formula & case & method & remark & result \\
\hline
amorphous 3:1:1 indium-gallium-zinc oxide & Zn atom (neighbours O at 1.88, 1.91 and 1.93 Å; nearest metal In at 3.02 Å), defect-free, quenched sample 6 & r2SCAN ΔSCF & not checked against measurements; a learned potential made the glass & core-level Zn 2p binding-energy shift (relative to its element's mean in the defect-free film) 0.85 eV \\
Si(OH)$_3$-NHSiH$_3$ + HF reaction in water (Si–N bond breaking, silicon nitride cluster model) & 4 further explicit waters, etchant at 1 mol/L, associative path & ωB97M-V/SMD//B3LYP-D4 & this method missed its lab check; ωB97M-V's Si-N barriers are far below those from measured etch rates & gas-phase electronic part of the Gibbs energy barrier at 25 °C -26.9 kJ/mol; continuum solvation part of the Gibbs energy barrier at 25 °C -0.4 kJ/mol; zero-point part of the Gibbs energy barrier at 25 °C 20.4 kJ/mol; thermal enthalpy part of the Gibbs energy barrier at 25 °C -3.7 kJ/mol; entropic (-TΔS) part of the Gibbs energy barrier at 25 °C 61.1 kJ/mol \\
SiH$_2$CH$_3$ adsorbate on the Si termination of TaSi$_2$(10$\bar{1}$2) with an existing N(CH$_3$)$_2$ adlayer (3.9 N(CH$_3$)$_2$ nm⁻²) & 1.53 nm² cell & rev-vdW-DF2 & the surface itself rearranges & shortest bond from adsorbate Si to surface Si 2.55 Å; shortest bond from adsorbate Si to surface Ta 2.58 Å; shortest bond from adsorbate H to surface Ta 1.88 Å; C-H bond length within the adsorbate 1.10 Å; C-Si bond length within the adsorbate 1.89 Å; longest Si-H bond length within the adsorbate 1.70 Å \\
one niobium atom incorporated substitutionally on the silicon sublattice of TiSi$_2$ (C54 phase) 4.6 Å below the Si/Ti-terminated (131) surface & axes a < b < c & rev-vdW-DF2 & this method missed its lab check on pure metals & substitution energy (Nb taken from solid Nb, Si returned to solid Si) 1.44 eV \\
Sn-N bond-breaking reaction in wet etching of an oxidized tin nitride surface (modeled as the cluster Sn(OH)$_3$-NHSn(OH)$_3$) by aqueous H$_3$PO$_4$ & 3 further explicit waters, etchant at 1 mol/L, a path on which the metal first binds the new group & ωB97M-V/SMD//B3LYP-D4 & this method missed its lab check; includes the metal's uptake of water; the metal may hold too few waters; forms with a further bridge, which can be much lower, were left out & electronic energy of the reactant complex relative to the separated reactants -195.0 kJ/mol; electronic energy of the first transition state relative to the separated reactants (Sn-O forms and H transfer) -186.7 kJ/mol; electronic energy of the product complex relative to the separated reactants -241.6 kJ/mol \\
one Ag adatom at the triangular-microfaceted B step of the Pt(111) surface & - & transition-state theory on RPBE with PBEsol's prefactor & the same calculation in r2SCAN+rVV10 missed its lab check on barriers; the program warned about an electronic state & rate per path of descending the step by a hop (25 °C) 8.7e+07 s⁻¹; rate per path of descending the step by a hop (100 °C) 6.4e+08 s⁻¹; rate per path of descending the step by a hop (250 °C) 6.1e+09 s⁻¹; rate per path of descending the step by a hop (400 °C) 2.1e+10 s⁻¹ \\
wurtzite ZnS with Ca on 4.17% of the cation sites & stress-free, one quasi-random Zn46Ca2S48 cell, single domain & HSE & not checked against measurements & piezoelectric constant e33 0.25 C/m²; piezoelectric constant e31 -0.15 C/m²; piezoelectric constant e15 -0.11 C/m²; piezoelectric constant e31,f of a clamped film -0.24 C/m² \\
aqueous cleavage of the Si-O bond of Si(C(CH3)3)(CH3)2-OSiH3 (a cluster model of a silylated oxide or low-k film) by HF & 3 further explicit waters, etchant at 1 mol/L, direct path with no adduct & LC-ωPBE-D3(BJ)/SMD//B3LYP-D4 & this method missed its lab check & Gibbs energy of the reactant complex relative to the separated reactants (25 °C) 25.0 kJ/mol; Gibbs energy of the transition state relative to the separated reactants (Si-F forms, Si-O breaks and 4 H transfers, 25 °C) 124.2 kJ/mol; Gibbs energy of the product complex relative to the separated reactants (25 °C) 17.2 kJ/mol \\